Crystal  Symmetry  System  Method  Remark  Result  expt.
CrMoO$_{8}$Pb$_{2}$  I$\bar{4}$m2  -  DFT-r2SCAN  doubtful  hole mass (harmonic mean over directions) 0.598 m_e  -
ordered Ge$_{1.5}$Si$_{1.5}$N$_{4}$  P$\bar{6}$  biaxially strained by -1.5% in the (0001) plane  PBE+D3  -  hole mass (harmonic mean over directions) 1.272 m_e  -
CuN$_{2}$RbTi  P$\bar{4}$m2  -  DFT-PBEsol  -  hole mass (harmonic mean over directions) 1.379 m_e  -
Al$_{2}$In$_{3}$N$_{7}$Sc$_{2}$  R3m  +1.5% uniaxial deformation along [0001], cell otherwise fixed  DFT-PBEsol  -  hole mass (harmonic mean over directions) 0.583 m_e; energy relative to the unstrained cell 3.048 meV/atom; uniaxial stress, positive in tension 6.177 GPa  -
Mg2ZrTiO6  P4mm  -  DFT-PBE  doubtful  hole mass (harmonic mean over directions) 1.986 m_e  -
ordered InSe$_{0.75}$S$_{0.25}$  P3m1  -  PBE+D3(BJ)  -  hole mass (harmonic mean over directions) 0.159 m_e; shear modulus (Hill average) 15.11 GPa; Young's modulus (Hill average) 38.57 GPa; elastic constant C11 66.39 GPa; elastic constant C12 22.20 GPa  -
chalcopyrite magnesium silicon nitride  I$\bar{4}$2d  -0.5% strain applied along the [001] axis  DFT-PBE  -  hole mass (harmonic mean over directions) 1.446 m_e  -
ClCsIRb  P4mm  biaxially strained by -2.4% in the (001) plane  DFT-r2SCAN  doubtful  hole mass (harmonic mean over directions) 1.217 m_e  -
AlLa$_{2}$O$_{6}$Sc  I4/m  external pressure of 4 GPa  DFT-r2SCAN  -  hole mass (harmonic mean over directions) 1.001 m_e  -
zinc blende gallium phosphide  -  biaxially strained by +1% in the (110) plane  DFT (LDA)  -  hole mass (harmonic mean over directions) 0.195 m_e; energy relative to the unstrained cell 2.390 meV/atom; mean in-plane stress, positive in tension 1.918 GPa  unstrained GaP (F-43m): hole mass 0.6 m_e (single value)
beta-potassium carbonate  C2/c  -  DFT-PBE  doubtful  hole mass (harmonic mean over directions) 4.404 m_e  -
Hg$_{2}$Pb$_{2}$S$_{3}$Se  P3m1  external pressure of 4.5 GPa  DFT-PBE  -  hole mass (harmonic mean over directions) 0.278 m_e  -
Ba$_{2}$O$_{6}$TiZr  P4/mmm  biaxially strained by +2.4% in the (001) plane  DFT-PBEsol  doubtful  hole mass (harmonic mean over directions) 1.234 m_e; energy relative to the unstrained cell 15.91 meV/atom  -
AlIn$_{2}$N$_{5}$Y$_{2}$  R$\bar{3}$m  biaxially strained by +2% in the (0001) plane  DFT-PBEsol  -  hole mass (harmonic mean over directions) 0.646 m_e; energy relative to the unstrained cell 11.70 meV/atom; mean in-plane stress, positive in tension 7.415 GPa  -
O$_{6}$Sn$_{2}$TiZr  Pmm2  -  DFT-PBE  doubtful  hole mass (harmonic mean over directions) 0.540 m_e  -
scandium aluminate  R3c  -  DFT-PBE  -  hole mass (harmonic mean over directions) 1.108 m_e  -